rev-vdW-DF2 gives Ir in place of one Cu atom 4.1 Å below the Cu(111) surface a perpendicular height of iridium measured from the outermost atoms of the clean surface of -4.11 Å, an Ir displacement from the ideal lattice site of 0.04 Å, a r(Ir–nearest Cu) of 2.58 Å, a partial charge on Ir from Bader analysis of -0.57 e and a largest atomic displacement in the host lattice of 0.06 Å.
rev-vdW-DF2//r²SCAN+rVV10 gives the reaction O-H* + Hf(NMe2)4 → O-Hf(NMe2)3* + HNMe2 (Hf(NMe2)4 = tetrakis(dimethylamido)hafnium) on a-InGaZnO4 (6.9 OH/nm²) (supercell area of 1.16 nm²) (remark: r2SCAN+rVV10 missed its lab check on barriers; a lower path may exist; a lower, reacted state exists; one patch of a glass that a learned potential made; the slab has a lower form) an activation barrier from the adsorbed state of 0.74 eV.
r²SCAN+rVV10 predicts that Hf0.5Zr0.5O2:Te (3.12 cat%) in the monoclinic P21/c phase (unstressed, disorder represented by a single Zr16Hf15TeO64 quasirandom cell) (remark: not checked against measurements) has a mean optical dielectric constant of 4.80.
B2GP-PLYP-D3(BJ)//ωB97X-D3(BJ) predicts that the dissociative attachment process e + MoOCl2 → O + MoCl2⁻ in the gas phase (remark: not checked against measurements) has a thermodynamic threshold (T = 0 K) of 4.53 eV.
PBE0-D3(BJ)//ωB97X-D3(BJ) gives the gas-phase dissociative electron attachment e⁻ + CF3OH → CF2OH + F⁻ (parent molecule: trifluoromethanol) (remark: not checked against measurements) a thermodynamic threshold (T = 0 K) of 2.08 eV.
rev-vdW-DF2 gives a bilayer of α-In2Se3 (fourfold side down) on α-In2Se3 (fourfold side up) midway between AcBbA BaAcB and AcBbA CbBaC stacking (sites lettered from the bottom, anions in capitals) (remark: not checked against measurements; sensitive to the choice of valence shells) an energy relative to AcBbA BaAcB stacking of 15.60 meV per unit cell and an interlayer distance between facing atomic planes of 3.172 Å.
r2SCAN meta-GGA predicts that the 17 non-hydroxyl O atoms (those within 4 Å of the defect) at an O vacancy holding two H (charge +2; as one H on metal and a hydroxyl; the missing O was bonded to 3 In and 1 Ga; nearest metals In at 2.2 Å, In at 2.2 Å, In at 2.3 Å, Ga at 2.4 Å and In at 3.1 Å) in amorphous In-Ga-Zn oxide (In:Ga:Zn = 4:1:1) (remark: not checked against measurements; a learned potential made the glass; without the cell's charged background, about 0.2 eV higher per unit of positive charge) has an average defect-induced change in the initial-state O 1s binding energy of the same atoms of 0.24 eV.
ωB97X-D3(BJ) predicts that the gas-phase conversion of MoCl4 to Mo(SiH3)Cl3 via silylation by SiH4 with release of HCl has a length of the newly formed Mo–Si bond in the first product of 2.46 Å, a MBO of the newly formed Mo–Si bond in product 1 of 1.04, a first product's Hirshfeld charge on molybdenum of 0.49 e, a newly formed H–Cl bond distance in product 2 of 1.28 Å and a H–Cl Mayer bond order in the second product (new bond) of 0.99.
r2SCAN meta-GGA gives W substituting for Mo at the (112)[1-10] symmetric tilt grain boundary in C11b MoSi2 (one solute atom per 0.82 nm²) (remark: not checked against measurements) a lowest segregation energy, referenced to a substitutional site in bulk MoSi2 (negative values favour segregation) of -0.02 eV.
RPBE//r²SCAN+rVV10 predicts that the reaction InBr3* → In vacancy + InBr3(g) at a top In atom (originally bonded to 6 F) on InF3 (01-12) (cell area 1.17 nm²) (remark: not checked against measurements; a state may be metastable) has an energy cost of releasing the etch product from the surface into the gas phase of 1.07 eV.
ωB97X-D3(BJ) gives gaseous P(OH)⁺ (doublet, cation of: hydroxophosphorus) a net Hirshfeld charge on the P atom of 0.80 e, a Hirshfeld charge on the OH ligand of 0.20 e, a Hirshfeld spin density on P of 0.88 and a spin population (Hirshfeld) of the hydroxido ligand of 0.12.
r2SCAN meta-GGA predicts that the carbon–hydrogen complex (C_Si–H_i) in Si (charge 0, C3v symmetry, local vibrational mode: the highest of 4, mainly a stretch of C-H) has a H→D isotope shift of the defect's harmonic vibrational frequency of -676.0 cm⁻¹, a harmonic isotopic frequency ratio ω_H/ωD (D substituted for the H atom of the defect) of 1.362 and a harmonic vibrational frequency shift on substituting ¹³C for the defect's ¹²C of -7.3 cm⁻¹.